r2SCAN-L predicts that CuGaBr4 (space group I-4, No. 82) (remark: doubtful: it relaxed to a cell whose proportions differ from the given one's by over 8%) has a volume of 29.0 Å³/atom.
vdW-DF-cx predicts that Fe3Zn (space group I4/mmm, No. 139) has a volume of 11.6 Å³/atom.
r2SCAN predicts that BeCAs2 (space group I-42d, No. 122) has a volume of 15.3 Å³/atom.
HSE06 predicts that K2PbZn2S4 (space group C2/m, No. 12) has a volume of 25.5 Å³/atom.